formula, space group, case, method, remark, result
Sn7C, Pmm2, -, MS2, -, density of states N(E) averaged over approximately EF ± 0.2 eV 0.182 states/eV per atom
Pt2B, Pnnm, at 16 GPa, DFT-HSE06, -, computed band gap 0.00 eV
MoGa, R-3m, -, DFT-PBEsol, -, volume 15.1 A^3/atom
VTi2NbO8, Cmm2, on the lattice of VHf2NbO8, DFT-r2SCAN, -, nearest-neighbor distance averaged over all atoms 1.931 Å; mean distance d_avg of the 6 nearest atoms from the Ti site 2.037 Å
Ca2MnCrF10, P-1, at 6 GPa, PBEsol+DMFT, -, largest paramagnetic-state d-shell local moment at long times 3.911 μ_B; largest instantaneous d-shell magnetic moment 3.960 μ_B
TiMo2S8, C2/m, -, r2SCAN+rVV10, -, volume 20.7 A^3/atom
Ge2TiTe4, C2/m, -, DFT-r2SCAN, -, density ρ 5.816 g/cm^3; nearest-neighbor distance averaged over all atoms 2.792 Å; length of lattice vector a 15.37 Å; lattice constant b 4.012 Å; c lattice constant 7.329 Å; conventional unit-cell parameter β 117.3 deg
PbHfN2, P4/nmm, on the lattice of BaHfN2, DFT-r2SCAN, -, computed minimum direct band gap 0.900 eV
Au6Sn2Bi3Sb, Amm2, -1.6% uniaxial strain along [001], HSE12, -, density of states N(E) averaged over approximately EF ± 0.4 eV 0.371 states/eV per atom
Rb2KCu3P2, R-3m, -, PBEsol+D3(BJ), -, average electron effective mass 0.49 m₀
Li2MgBr4, Cmmm, -, PBEsol+D3(BJ), doubtful: it includes the strain energy of another functional's geometry, formation energy from the elements -1.79 eV per atom
Ti2MoGe6, C222, +1% biaxial strain in the (001) plane, DFT-r2SCAN, -, volume 15.7 A^3/atom
Cd4S2SeTe, P3m1, "-3% uniaxial strain along [0001], other dimensions held", AM05, doubtful: the gap is so narrow that the bands may be crossed or inverted, computed band gap 0.14 eV
Zr2MoAu, P4/mmm, -, DFT-PBEsol, -, formation energy from the elements -0.37 eV per atom
Cd4Be3S6Se, R3m, -, DFT-HSE06, -, density ρ 4.255 g/cm^3; nearest-neighbor distance averaged over all atoms 2.298 Å; length of lattice vector a 3.842 Å; c lattice constant 68.52 Å; mean distance d_avg of the 4 nearest atoms from the Be site 2.251 Å
Mg2RuH6, Fm-3m, at 6 GPa, DFT (LDA), -, average electron effective mass 0.67 m₀